First-principles data

BEEF-vdW on rescaled rev-vdW-DF2 geometries gives Ga in place of one Al atom 1.1 Å below the Al-terminated Al3Ti(110) surface (remark: the same calculation in rev-vdW-DF2 missed its lab check on pure metals) a formation energy of substitutional Ga at the Al site relative to GaH$_{3}$(g) − 3/2 H$_{2}$(g) and Al(s) of -1.39 eV and a seg. energy (ref. like site at depth 4.0 Å, negative favors this site) of -0.04 eV.

BEEF-vdW on rescaled rev-vdW-DF2 geometries predicts that Mo/Si-terminated tetragonal MoSi$_{2}$(110) with one Mo atom at 2.3 Å depth replaced by N (N moves off-site on relaxation) (remark: the same calculation in rev-vdW-DF2 missed its lab check on pure metals; metastable, as the impurity lies over 1 eV lower away from the site) has a formation energy of substitutional N at the Mo site relative to NH$_{3}$(g) − 3/2 H$_{2}$(g) and Mo(s) of 5.18 eV and a seg. energy (ref. like site at depth 4.6 Å, negative favors this site) of -0.12 eV.

r2SCAN+rVV10 on rescaled rev-vdW-DF2 geometries predicts that Cl_Si in δ-Ni$_{2}$Si(100) (Ni termination, depth 0.6 Å) (off-site relaxation of Cl, indices for a cell with b < a < c) (remark: the same calculation in rev-vdW-DF2 missed its lab check on pure metals; the clean slab may be magnetic) has a substitution energy of Cl for Si (Cl referenced to gas-phase HCl minus ½ H$_{2}$, Si to solid Si) of 0.55 eV.

r2SCAN+rVV10 on rescaled rev-vdW-DF2 geometries gives In in place of one Co atom 0.7 Å below the Si-terminated CoSi2(111) surface (In relaxes off the site) (remark: the same calculation in rev-vdW-DF2 missed its lab check on pure metals; the thin clean slab is slightly more stable with its upper planes slid) a substitutional formation energy E$_{f}$ (μ_In from gaseous InH$_{3}$ minus 3/2 H$_{2}$, μ_Co from ferromagnetic solid Co) of -0.84 eV.

r2SCAN+rVV10 on rescaled rev-vdW-DF2 geometries gives Al/Sc-terminated Al$_{3}$Sc(111) with one Sc atom 4.9 Å below the surface replaced by Nb (remark: the same calculation in rev-vdW-DF2 missed its lab check on pure metals) a Nb_Sc defect formation energy with chemical potentials from solid Nb and solid Sc of 0.47 eV.

RPBE on rescaled rev-vdW-DF2 geometries gives a single As_Ir defect on a site 2.2 Å under the stepped (211) surface of Ir (remark: the same calculation in rev-vdW-DF2 missed its lab check on pure metals) a formation energy of substitutional As at the Ir site relative to AsH$_{3}$(g) − 3/2 H$_{2}$(g) and Ir(s) of 0.72 eV and a seg. energy (ref. like site at depth 4.6 Å, negative favors this site) of -0.49 eV.

BEEF-vdW on rescaled rev-vdW-DF2 geometries predicts that Sb in place of one Si atom 2.1 Å below the Ru/Si-terminated CsCl-type RuSi(110) surface (remark: the same calculation in rev-vdW-DF2 missed its lab check on pure metals) has a formation energy of substitutional Sb at the Si site relative to SbH$_{3}$(g) − 3/2 H$_{2}$(g) and Si(s) of 1.09 eV and a seg. energy (ref. like site at depth 4.2 Å, negative favors this site) of -0.07 eV.

rev-vdW-DF2 predicts that Pt in place of one Cu atom 1.2 Å below the Cu(110) surface (remark: this method missed its lab check on pure metals) has a Pt_Cu defect formation energy with chemical potentials from solid Pt and solid Cu of -0.59 eV and a seg. energy (ref. like site at depth 3.7 Å, negative favors this site) of -0.01 eV.

r2SCAN+rVV10 on rescaled rev-vdW-DF2 geometries predicts that a single P-for-Mo substitution 1.5 Å under the terminating Si plane of Mo$_{3}$Si(110) (P moves off-site on relaxation) (remark: the same calculation in rev-vdW-DF2 missed its lab check on pure metals) has a formation energy of substitutional P at the Mo site relative to PH$_{3}$(g) − 3/2 H$_{2}$(g) and Mo(s) of 0.16 eV and a seg. energy (ref. like site at depth 4.1 Å, negative favors this site) of -0.84 eV.

rev-vdW-DF2 gives a single Ti-for-Al substitution in the surface plane of RhAl(110) with mixed Al/Rh termination (remark: this method missed its lab check on pure metals) a Ti_Al defect formation energy with chemical potentials from solid Ti and solid Al of 0.48 eV and a seg. energy (ref. like site at depth 4.3 Å, negative favors this site) of 0.16 eV.

RPBE on rescaled rev-vdW-DF2 geometries predicts that Ni/Si-terminated NiSi(111) with one Si atom 2.5 Å below the surface replaced by S (axis convention b < a < c) (remark: the same calculation in rev-vdW-DF2 missed its lab check on pure metals) has a formation energy of substitutional S on the Si site relative to H$_{2}$S(g) − H$_{2}$(g) and Si(s) of 1.45 eV and a seg. energy (ref. like site at depth 4.9 Å, negative favors this site) of 0.02 eV.

BEEF-vdW on rescaled rev-vdW-DF2 geometries predicts that As in place of one Si atom 2.8 Å below the Si/Ti-terminated C54-TiSi2(131) surface (axes a < b < c) (remark: the same calculation in rev-vdW-DF2 missed its lab check on pure metals) has a formation energy of substitutional As at the Si site relative to AsH$_{3}$(g) − 3/2 H$_{2}$(g) and Si(s) of -0.56 eV and a seg. energy (ref. like site at depth 4.6 Å, negative favors this site) of 0.07 eV.

BEEF-vdW on rescaled rev-vdW-DF2 geometries predicts that substitutional Ge at the Co site 0.9 Å below the Co/Si-terminated CoSi(100) surface (Ge moves off-site on relaxation) (remark: the same calculation in rev-vdW-DF2 missed its lab check on pure metals; the clean slab may be magnetic) has a Ge_Co defect formation energy (μ_Ge from solid Ge, μ_Co from ferromagnetic bulk Co) of 0.77 eV.

r2SCAN+rVV10 on rescaled rev-vdW-DF2 geometries predicts that Al/Ni-terminated NiAl(110) with one Ni atom 0.2 Å below the surface replaced by Zn (remark: the same calculation in rev-vdW-DF2 missed its lab check on pure metals) has a Zn_Ni defect formation energy (μ_Zn from solid Zn, μ_Ni from ferromagnetic bulk Ni) of 0.41 eV and a seg. energy (ref. like site at depth 4.2 Å, negative favors this site) of -1.08 eV.

rev-vdW-DF2 gives a single Sb_Mo defect on a site 2.3 Å under the stepped (321) surface of Mo (remark: this method missed its lab check on pure metals) a formation energy of substitutional Sb at the Mo site relative to SbH$_{3}$(g) − 3/2 H$_{2}$(g) and Mo(s) of -0.38 eV and a seg. energy (ref. like site at depth 4.0 Å, negative favors this site) of 0.20 eV.

r2SCAN+rVV10 on rescaled rev-vdW-DF2 geometries predicts that a single Ta_Ru defect on a site 0.8 Å under the stepped (10$\bar{1}$5) surface of Ru (remark: the same calculation in rev-vdW-DF2 missed its lab check on pure metals) has a Ta_Ru defect formation energy with chemical potentials from solid Ta and solid Ru of -1.21 eV and a seg. energy (ref. like site at depth 3.9 Å, negative favors this site) of -0.28 eV.

BEEF-vdW on rescaled rev-vdW-DF2 geometries gives a single Ru-for-Si substitution in the terminating Si plane of ZrSi$_{2}$(021) (axes c < a < b) (remark: the same calculation in rev-vdW-DF2 missed its lab check on pure metals) a Ru_Si defect formation energy with chemical potentials from solid Ru and solid Si of 1.38 eV and a seg. energy (ref. like site at depth 5.6 Å, negative favors this site) of -0.27 eV.

r2SCAN+rVV10 on rescaled rev-vdW-DF2 geometries predicts that W in place of one Ti atom in the top plane of the Ti(0001) surface (remark: the same calculation in rev-vdW-DF2 missed its lab check on pure metals; magnetic, but relaxed without spin) has a W_Ti defect formation energy with chemical potentials from solid W and solid Ti of 0.60 eV.

PBEsol on r2SCAN geometries gives substitutional P on the W site in amorphous W$_{2}$N (averaged over the different sites) (remark: not checked against measurements; a learned potential made the glass) a formation energy of the substitutional atom, bulk P and W references of -0.64 eV.

rev-vdW-DF2 gives substitutional Si on the Ta site 3.7 Å below the N-terminated ε-TaN(10$\bar{1}$1) surface (remark: this method missed its lab check on pure metals; metastable, as a structure with a displaced host atom lies lower) a Si_Ta defect formation energy with chemical potentials from solid Si and solid Ta of 4.58 eV.

r2SCAN+rVV10 on rescaled rev-vdW-DF2 geometries predicts that a single Cl-for-Ta substitution 4.2 Å under the terminating Si plane of TaSi$_{2}$(10$\bar{1}$2) (Cl moves off-site on relaxation) (remark: the same calculation in rev-vdW-DF2 missed its lab check on pure metals) has a substitution energy of Cl for Ta (Cl referenced to gas-phase HCl minus ½ H$_{2}$, Ta to solid Ta) of 6.01 eV.

BEEF-vdW on rescaled rev-vdW-DF2 geometries predicts that titanium incorporated at one Al lattice site 2.8 Å beneath the RuAl(100) surface (Al-terminated) (remark: the same calculation in rev-vdW-DF2 missed its lab check on pure metals) has a Ti_Al defect formation energy with chemical potentials from solid Ti and solid Al of -0.47 eV and a seg. energy (ref. like site at depth 5.8 Å, negative favors this site) of 0.09 eV.

BEEF-vdW on rescaled rev-vdW-DF2 geometries gives the Si-terminated (112) slab of tetragonal WSi$_{2}$ with Sb substituted at one Si site 0.5 Å below the surface (remark: the same calculation in rev-vdW-DF2 missed its lab check on pure metals) a formation energy of substitutional Sb at the Si site relative to SbH$_{3}$(g) − 3/2 H$_{2}$(g) and Si(s) of -1.36 eV and a seg. energy (ref. like site at depth 4.4 Å, negative favors this site) of -2.14 eV.

BEEF-vdW on rescaled rev-vdW-DF2 geometries gives substitutional Cu at the Al site 4.1 Å below the Al/Co-terminated CoAl(110) surface (remark: the same calculation in rev-vdW-DF2 missed its lab check on pure metals) a Cu_Al defect formation energy with chemical potentials from solid Cu and solid Al of 1.81 eV.